Computed values

- C8H8O (P2_1/c): r2SCAN+rVV10 C–H nearest-neighbor distance 1.08 angstrom, C–O nearest-neighbor distance 1.23 angstrom, closest C–C contact distance 1.39 angstrom
- Ba2YZn6 (P6/mmm): DFT-r2SCAN ρ × λ (worst axis) 16.7 ×10⁻¹⁶ Ω m²
- Ag2Ba6N (P2_1/c): DFT-r2SCAN electron population outside the atomic regions per formula unit 0.23
- O24Ti7Zr5 (P2): r2SCAN shifted to the HSE06 gap refractive index nb at 589 nm 2.23, n at 589 nm along the indicatrix axis 16° from the crystallographic c axis 2.35, refractive index at 589 nm for light polarized at 19° to a 2.39
- Cu4Nb5Si4 (I4/m): DFT-r2SCAN absorptive part of the interband relative permittivity at 3 eV 16, absorptive part of the interband relative permittivity at 5 eV 11
- AgBaGe (Pmma): DFT-r2SCAN occupation n_4p per Ge atom 3.4, germanium 4p band centre (filled states only, Fermi level at zero) -2.43 eV
- FeMn4O8 (C2/m): r2SCAN+U mean Bader charge on manganese atoms 1.84 e, mean Bader charge on iron atoms 1.87 e, mean Bader charge on oxygen atoms -1.16 e
- Ca2FeGe3Pt4 (P-4m2): DFT-r2SCAN occupation n_4p per Ge atom 3.2, germanium 4p band centre (filled states only, Fermi level at zero) -3.91 eV
- Zr2Se (P4/nmm): DFT-r2SCAN (remark: metallic, and in good metals electrons carry most of the heat) electronic thermal conductivity from the Wiedemann–Franz law at 300 K 9.5 W m⁻¹ K⁻¹, bulk/shear modulus ratio 1.96, compressional wave velocity 4.77 km/s, transverse acoustic velocity 2.63 km/s, average sound velocity 2.93 km/s, Debye temperature (ΘD) 313 K, minimum phonon thermal conductivity 0.72 W m⁻¹ K⁻¹
- Ba2Ga3Pd (Fmmm): DFT-r2SCAN ε′(633 nm) -8.2, ε″(633 nm) 10
- Ge2HfO7Sr (C2): DFT-r2SCAN compression modulus 122 GPa
- KAu3In4 (P4/mmm): DFT-r2SCAN unsigned quadrupole coupling constant (QCC) of In 32.0 MHz, highest In NQR frequency 4.97 MHz
- La2Rh4Si3Ti (P-4m2): DFT-r2SCAN occupation n_4d per Rh atom 8.3, rhodium 4d band centre (filled states only, Fermi level at zero) -3.13 eV, occupation n_3p per Si atom 2.8, silicon 3p band centre (filled states only, Fermi level at zero) -3.48 eV
- AuCs2F6 (I4/mmm): DFT-r2SCAN net spin moment 0.00 μ_B/atom
- Ni9Zn2Ge (P4/mmm): DFT-r2SCAN absorptive part of the interband relative permittivity at 3 eV 9.0, absorptive part of the interband relative permittivity at 5 eV 7.3
- C20H12FIO2S (P-1): r2SCAN+rVV10 formation energy relative to the convex hull 267 meV/atom, E_coh per atom 5.29 eV per atom, ρ_calc 1.86 g cm⁻³, formation energy per atom including spin-orbit coupling -0.066 eV per atom